* ZnGa2GeAs4 [P-42c]: r²SCAN+rVV10 density 5.35 g cm⁻³, energy relative to competing phases 11 meV atom⁻¹, cohesion energy 3.32 eV/atom
* Ti₁₆B₃₁C [P6̄m2, #187]: r²SCAN density 4.55 g cm⁻³, energy relative to competing phases 20 meV atom⁻¹, cohesion energy 6.80 eV/atom, electronic density of states at the Fermi level N(EF) 0.16 per eV per atom
* W₇Li₅Si₄N₁₈ [P3m1, #156]: r²SCAN density 8.24 g cm⁻³, energy relative to competing phases 64 meV atom⁻¹, cohesion energy 5.83 eV/atom, electronic density of states at the Fermi level N(EF) 0.25 per eV per atom
* In₂ZnSe₄ [Fd3̄m, #227]: r²SCAN+rVV10 density 5.91 g cm⁻³, energy relative to competing phases 27 meV atom⁻¹, cohesion energy 3.24 eV/atom [measured: In2ZnSe4 (defect chalcopyrite, I-4): density 5.44 g/cm³]
* hexagonal Mn₅Si₃: r²SCAN density 5.89 g cm⁻³, energy relative to competing phases -60 meV atom⁻¹, cohesion energy 4.15 eV/atom, electronic density of states at the Fermi level N(EF) 0.35 per eV per atom [measured: density 6.01 g/cm³ (hexagonal)]
* In₄Cd₂Ni₂₁SbN₇ [P4/mmm, #123]: r²SCAN density 8.95 g cm⁻³, energy relative to competing phases 21 meV atom⁻¹, cohesion energy 4.26 eV/atom, electronic density of states at the Fermi level N(EF) 0.44 per eV per atom
* Ga₂Zr₈CsSi₄As₂ [Cmmm, #65]: r²SCAN density 6.06 g cm⁻³, energy relative to competing phases 1 meV atom⁻¹, cohesion energy 5.45 eV/atom, electronic density of states at the Fermi level N(EF) 0.30 per eV per atom
* Al₄Au₂Os₂Co [Cmcm, #63]: r²SCAN density 12.45 g cm⁻³, energy relative to competing phases 12 meV atom⁻¹, cohesion energy 5.10 eV/atom, electronic density of states at the Fermi level N(EF) 0.26 per eV per atom
* Ti₂NaO₄ [Fd3̄m, #227]: r²SCAN density 3.77 g cm⁻³, energy relative to competing phases 38 meV atom⁻¹, cohesion energy 6.11 eV/atom, electronic density of states at the Fermi level N(EF) 0.24 per eV per atom
* BaNi5Ga3 [Cmmm]: r²SCAN density 7.42 g cm⁻³, cohesion energy 4.05 eV/atom, electronic density of states at the Fermi level N(EF) 0.599 per eV per atom
* Ti4Os5Ge [P21/m]: r²SCAN density 13.98 g cm⁻³, energy relative to competing phases 0 meV atom⁻¹, cohesion energy 6.98 eV/atom, electronic density of states at the Fermi level N(EF) 0.06 per eV per atom
* Bi₂Tl [P6/mmm, #191]: r²SCAN+rVV10 density 11.03 g cm⁻³, energy relative to competing phases 17 meV atom⁻¹, cohesion energy 2.48 eV/atom, electronic density of states at the Fermi level N(EF) 0.46 per eV per atom
* ZnTiTeO6 [P321]: r²SCAN density 5.76 g cm⁻³, cohesion energy 4.79 eV/atom
* Ta₂MgO₆ [P321, #150]: r²SCAN density 8.09 g cm⁻³, energy relative to competing phases 20 meV atom⁻¹, cohesion energy 6.97 eV/atom
* PtBi₃Ge₂O₁₁ [Pnnn, #48]: r²SCAN density 9.59 g cm⁻³, energy relative to competing phases 34 meV atom⁻¹, cohesion energy 4.35 eV/atom, electronic density of states at the Fermi level N(EF) 0.26 per eV per atom
* CuTmO₂ [R3̄m, #166]: r²SCAN density 7.55 g cm⁻³, energy relative to competing phases 26 meV atom⁻¹
* Na₂InTiP₃O₁₂ [Cc, #9]: r²SCAN+rVV10 density 3.42 g cm⁻³, energy relative to competing phases 40 meV atom⁻¹, cohesion energy 5.43 eV/atom
* Ti₁₉N₂₀ [P4/mmm, #123]: r²SCAN density 5.10 g cm⁻³, energy relative to competing phases 51 meV atom⁻¹, cohesion energy 6.60 eV/atom, electronic density of states at the Fermi level N(EF) 0.41 per eV per atom
* ScSbSe₃ [C2/c, #15]: r²SCAN+rVV10 density 4.89 g cm⁻³, energy relative to competing phases 19 meV atom⁻¹, cohesion energy 4.14 eV/atom
* SnGeO₂F₄ [C2/m, #12]: r²SCAN+rVV10 density 5.36 g cm⁻³, energy relative to competing phases 55 meV atom⁻¹, cohesion energy 4.39 eV/atom
* VTi₂ScO₆ [R3̄, #148]: r²SCAN density 4.46 g cm⁻³, cohesion energy 6.74 eV/atom
* ScZrCo2Si2 [Pmn21]: r²SCAN density 5.83 g cm⁻³, energy relative to competing phases -6 meV atom⁻¹, cohesion energy 5.56 eV/atom, electronic density of states at the Fermi level N(EF) 0.23 per eV per atom
* Al₁₇Sc₃Ca₄₆ [P1, #1]: r²SCAN density 1.92 g cm⁻³, energy relative to competing phases 43 meV atom⁻¹, cohesion energy 2.70 eV/atom, electronic density of states at the Fermi level N(EF) 0.29 per eV per atom
* Fe2RhBO6 [Pna21]: r²SCAN+U density 5.51 g cm⁻³, energy relative to competing phases 20 meV atom⁻¹